With PBE, we obtain for Fe4O4(P2O7) in C2 a formation energy of -1.62 eV per atom.
With r²SCAN, we obtain for the lithium lutetium scandium oxide Li2LuScO4 in P2/c an electronic permittivity by r2SCAN of 3.82.
With r²SCAN, we obtain for CsBH4S4 in P4/n a formation energy of -0.54 eV per atom.
Calculations on the zinc chromium selenide ZnCr2Se4 in P6_3mc with r²SCAN yield a volume of 20.8 Å³ per atom.
With PBE, we obtain for the lithium barium telluride Li4BaTe3 in R-3m a net magnetic moment of 0.00 μB per atom.
With HSE06, we obtain for the bismuth copper selenide BiCuSe2 in R-3m a calculated band gap of 0.54 eV.
With r²SCAN, we obtain for LuScNi2 in Pmmn a bulk modulus of 96 GPa.
Calculations on Pd3Sn7Sb2 in P-3m1 with PBE yield a formation energy of -0.19 eV per atom.
With r²SCAN, we obtain for LuAsOBr in P-3m1 a density of 6.33 g/cm³, an energy above competing phases of 9 meV/atom and a cohesive energy of 5.20 eV/atom.
With r²SCAN, we obtain for Co3Ge in Fm-3m a density of 9.18 g/cm³, an energy above competing phases of 34 meV/atom, a cohesive energy of 4.53 eV/atom and a states at Fermi level of 0.74 per eV per atom.
With r2SCANh, we obtain for KCuTh(CN2)3 in P6_3 a net magnetic moment of 0.00 μB per atom.
Calculations on the Li-Ni compound LiNi7 in Fm-3m with r²SCAN yield a net magnetic moment of 0.56 μB per atom.
Calculations on the cesium thallium scandium fluoride Cs2TlScF6 in I4/m (gap: HSE06, wavelength: 589, thickness: 500) with r2SCAN with independent particles and HSE06's gap yield an electronic permittivity by independent particles of 2.59.
Calculations on the Zr-Ni-Be compound Zr2NiBe3 in P6/mmm with r²SCAN yield a calculated band gap of 0.00 eV.
Calculations on the zirconium nickel silicide Zr2Ni3Si in P6_3/mmc with r²SCAN yield a net magnetic moment of 0.00 μB per atom.
Calculations on MgFe2TeCl4 in C2 with r2SCAN+U+rVV10 yield a largest atomic moment of 3.45 μB, a magnetisation of 0.00 T and a lead of parallel spins over the best other order of -110 meV per magnetic atom.